Calculated properties

DFT (r2SCAN) gives C on O's site near the interface of amorphous SiO2 on β-Ga2O3(-201) (3.2 Å into the β-Ga2O3 from interface 1) (remark: one site in one model; includes a wider rearrangement of the stack; an unsure charge correction; the same calculation in HSE06 missed its lab check) a Fermi-level position of the +4/-2 charge-state crossover above the β-Ga2O3 VBM of 1.95 eV.